First-principles data

1. Heusler MnCo2Si (space group Fm-3m), zirconium substituting for cobalt (Zr_Co), on 1 of 16 sublattice sites: r2SCAN lattice constant a 5.668 Å, mean distance from the doped site to its 8 nearest neighbours 2.605 Å, change in volume per atom 4.556 %
2. rubidium lead bromide (RbPb2Br5) (space group Fmmm), gallium substituting for lead (Ga_Pb), on 1 of 8 sublattice sites: r2SCAN lattice constant a 12.06 Å, lattice constant b 11.95 Å, lattice constant c 14.82 Å, mean distance from the doped site to its 8 nearest neighbours 3.308 Å, change in volume per atom 0.088 %
3. pyrite-type platinum dinitride, sodium substituting for platinum (Na_Pt), on 1 of 8 sublattice sites: r2SCAN lattice constant a 4.892 Å, mean distance from the doped site to its 6 nearest neighbours 2.255 Å, change in volume per atom 3.995 %
4. NiAs-type AlAs (space group P63/mmc): r2SCAN lattice constant a 3.761 Å, lattice constant c 5.902 Å
5. Ag-La-Hg-Sn compound Ag2La4HgSn (space group Pmmm), cadmium substituting for silver (Cd_Ag) (site 2 of 2), Cd doping level: 12.5%: r2SCAN lattice constant a 3.824 Å, lattice constant b 7.756 Å, lattice constant c 7.881 Å, mean distance from the doped site to its 8 nearest neighbours 3.384 Å, change in volume per atom 0.587 %
6. U2N2Te (space group I4/mmm), O substituting for N, 1 in 10: PBEsol lattice constant a 3.832 Å, lattice constant c 12.38 Å, mean distance from the doped site to its 4 nearest neighbours 2.268 Å, change in volume per atom 0.231 %
7. Ba-Pt-Ga compound Ba3Pt7Ga2 (space group C2/m), gold substituting for platinum (Au_Pt) (6-fold site), on 1 of 21 sublattice sites: r2SCAN lattice constant a 9.964 Å, lattice constant b 5.752 Å, lattice constant c 9.212 Å, mean distance from the doped site to its 6 nearest neighbours 2.892 Å, change in volume per atom 0.587 %
8. Hf-Rh-Pt-Al compound HfRhPtAl (space group I-4m2), tantalum substituting for hafnium (Ta_Hf), on 1 of 8 sublattice sites: r2SCAN lattice constant a 4.113 Å, lattice constant c 7.412 Å, mean distance from the doped site to its 12 nearest neighbours 2.784 Å, change in volume per atom -0.438 %
9. K2MgGeS4 (space group C2): PBEsol lattice constant a 9.668 Å, lattice constant b 8.327 Å, lattice constant c 7.018 Å
10. InAl5P2Sb4 (space group P1): r2SCAN lattice constant a 4.237 Å, lattice constant b 8.510 Å, lattice constant c 9.509 Å
11. In2Sb4Se4Te5 (space group Cm): r2SCAN+D3(BJ) lattice constant a 20.04 Å, lattice constant b 4.155 Å, lattice constant c 13.87 Å, density 6.175 g/cm³, mean distance to the nearest neighbour 2.870 Å, β of the conventional cell 128.9 °
12. Nb-Ru-Co compound NbRuCo4 (space group F-43m), aluminum substituting for cobalt (Al_Co), on 1 of 16 sublattice sites: r2SCAN lattice constant a 6.682 Å, mean distance from the doped site to its 6 nearest neighbours 2.394 Å, change in volume per atom 0.821 %
13. cobalt platinum nickel silicide (Co3Pt2NiSi3) (space group P3m1), indium substituting for silicon (In_Si) (next to 7 Co and 1 Pt), on 1 of 12 sublattice sites: r2SCAN lattice constant a 3.845 Å, lattice constant c 9.431 Å, mean distance from the doped site to its 8 nearest neighbours 2.508 Å, change in volume per atom 2.566 %
14. palladium titanium germanide (PdTi2Ge2) (space group P4/mbm): r2SCAN lattice constant a 6.449 Å, lattice constant c 3.783 Å, density 7.332 g/cm³, mean distance to the nearest neighbour 2.522 Å, shortest distance between two atoms 2.448 Å
15. Pb5S2Te3 (space group C2/m), selenium substituting for tellurium (Se_Te) (site 1 of 2), on 1 of 9 sublattice sites: r2SCAN lattice constant a 7.695 Å, lattice constant b 4.449 Å, lattice constant c 18.31 Å, mean distance from the doped site to its 6 nearest neighbours 3.124 Å, change in volume per atom -1.072 %
16. potassium thallium selenide (KTlSe2) (space group I4/mcm), indium substituting for thallium (In_Tl), on 1 of 8 sublattice sites: r2SCAN lattice constant a 8.142 Å, lattice constant c 7.114 Å, mean distance from the doped site to its 4 nearest neighbours 2.627 Å, change in volume per atom -0.308 %
17. scandium indium nitride (Sc4In3N7) (space group Imm2), tin substituting for indium (Sn_In) (site 3 of 3), on 1 of 6 sublattice sites: r2SCAN lattice constant a 3.230 Å, lattice constant b 4.575 Å, lattice constant c 22.54 Å, mean distance from the doped site to its 6 nearest neighbours 2.228 Å, change in volume per atom -0.303 %
18. Ti-Ta-Ru compound TiTaRu2 (space group Cmmm): r2SCAN lattice constant a 6.251 Å, lattice constant b 18.63 Å, lattice constant c 3.102 Å
19. LiNbO3-type MgTiO3 (space group R3c), Ir substituting for Ti, 25% Ir: HSE06 lattice constant a 5.071 Å, lattice constant c 13.68 Å, mean distance from the doped site to its 3 nearest neighbours 1.969 Å, change in volume per atom 0.287 %
20. Al2Se3 (dialuminum triselenide) (space group I4_1md), indium substituting for aluminum (In_Al), on 1 of 16 sublattice sites: r2SCAN lattice constant a 7.124 Å, lattice constant c 11.12 Å, mean distance from the doped site to its 4 nearest neighbours 2.609 Å, change in volume per atom 1.305 %
21. Zr2Sn2S5Se3 (space group P3m1), As substituting for S (site 4 of 5), 1 in 20: r2SCAN+D3(BJ) lattice constant a 3.732 Å, lattice constant c 23.83 Å, mean distance from the doped site to its 3 nearest neighbours 2.704 Å, change in volume per atom -0.290 %
22. InGaN2 (space group Cm), O substituting for N (site 8 of 8), 1 in 16: r2SCAN lattice constant a 22.58 Å, lattice constant b 3.361 Å, lattice constant c 5.888 Å, mean distance from the doped site to its 4 nearest neighbours 2.112 Å, change in volume per atom 0.978 %
23. chalcopyrite copper thiogallate, rhenium substituting for gallium (Re_Ga), on 1 of 8 sublattice sites: r2SCAN lattice constant a 5.312 Å, lattice constant c 10.53 Å
24. Sr2SiS4 (space group P2_1/m): HSE06 lattice constant a 6.617 Å, lattice constant b 6.661 Å, lattice constant c 8.258 Å
25. Cr-Pt compound CrPt7 (space group Fm-3m), iron substituting for platinum (Fe_Pt) (next to 12 Pt), Fe doping level: 3.57%: PBEsol lattice constant a 7.773 Å, mean distance from the doped site to its 12 nearest neighbours 2.708 Å, change in volume per atom -0.808 %
26. ZrCoSi3 (space group Cmmm): r2SCAN lattice constant a 3.835 Å, lattice constant b 20.44 Å, lattice constant c 3.788 Å
27. tin cobalt germanide (SnCo3Ge2) (space group P6/mmm), indium substituting for tin (In_Sn), on 1 of 6 sublattice sites: r2SCAN lattice constant a 5.132 Å, lattice constant c 3.766 Å, mean distance from the doped site to its 6 nearest neighbours 2.595 Å, change in volume per atom 0.087 %
28. In6AlAs6Sb (space group R3m): r2SCAN lattice constant a 4.320 Å, lattice constant c 74.32 Å
29. cerium iron phosphide (Ce2Fe12P7) (space group P-6), arsenic substituting for phosphorus (As_P) (site 1 of 3), on 1 of 14 sublattice sites: PBEsol lattice constant a 8.932 Å, lattice constant c 3.603 Å, mean distance from the doped site to its 3 nearest neighbours 2.184 Å, change in volume per atom 1.051 %
30. Ca-Mg compound Ca4Mg (space group P-42_1c): r2SCAN lattice constant a 7.149 Å, lattice constant c 7.788 Å, density 1.540 g/cm³, mean distance to the nearest neighbour 3.351 Å, shortest distance between two atoms 3.351 Å
31. W3MoS4Te4, 2D sheet: r2SCAN lattice constant a 3.369 Å, lattice constant b 11.63 Å, height between the outermost atoms 3.673 Å
32. LiNbO3-type zinc metatitanate (space group R3c), cerium substituting for titanium (Ce_Ti), on 1 of 8 sublattice sites: PBEsol lattice constant a 5.122 Å, lattice constant c 13.95 Å, mean distance from the doped site to its 3 nearest neighbours 2.151 Å, change in volume per atom 3.726 %